Calculated properties

Task: estimate the PET-OMAD-S (machine-learned potential) result for the SC16 GaAs (001) surface (Pa3̄) (3.5 Å film).
Answer: surface energy 0.38 J/m2
Experimentally, GaAs (zinc-blende, F-43m) has a surface energy of 0.86 J/m² ((110) face).

Task: estimate the HSE06 result for As substituting for S (site 1 of 2) in a sheet of Hf3S5Se (20% As) (remark: doubtful).
Answer: net spin moment of the cell 0.111 μB and largest spin moment on one atom 0.029 μB

Q: What does GGA-PBE give for the ScNbSi₂ (100) surface (Pmn2₁) (5.5 Å film)?
A: The mean distance to the nearest neighbour is 2.523 Å, the distance between the film's outermost nuclei is 3.938 Å and the shortest distance between two atoms is 2.406 Å.

Task: estimate the rigid-ion Morse (force field) result for ilmenite-type MgSnO₃ (R3̄).
Answer: elastic constant C44 53.99 GPa